DFT results

orthorhombic Hf1 O8 Ru1 W2 (Cmm2) | PBEsol | elastic Debye temperature 498.1 K
monoclinic Au6 Cd2 Mn1 (C2/m) | PET-OMat-S (machine-learned potential) (remark: not the ground state) | elastic Debye temperature 156.5 K
triclinic Ag2 Al1 Ga1 S1 Te3 (P1) | HSE06 | elastic Debye temperature 204.4 K
orthorhombic Al1 Mg3 Pd1 (Pmmn) | PET-MAD-S 1.6 (machine-learned potential) | elastic Debye temperature 348.1 K
orthorhombic Cd3 Mg1 S3 Se1 (Pmmm) | r2SCAN | elastic Debye temperature 329.4 K
orthorhombic K1 Pt1 Rb1 Te2 (Imm2) | HISS | elastic Debye temperature 141.4 K
monoclinic Mo2 Nb1 Pt2 Si6 (Cm) | PBEsol | elastic Debye temperature 401.8 K
Y2ZnGe (C2/m) | r2SCAN | elastic Debye temperature 288.1 K
monoclinic In1 N4 Zr5 (C2/m) | PET-MAD-S 1.6 (machine-learned potential) | elastic Debye temperature 438.0 K
Cu6Ag4ZnCd (Amm2) | MACE-MPA-0 (machine-learned potential) | elastic Debye temperature 232.1 K
monoclinic Al2 Co1 Nb4 Ru3 (C2) | PET-OMat-S (machine-learned potential) | elastic Debye temperature 288.9 K
orthorhombic Ga1 In1 P2 (Cmmm) | PBEsol | elastic Debye temperature 304.6 K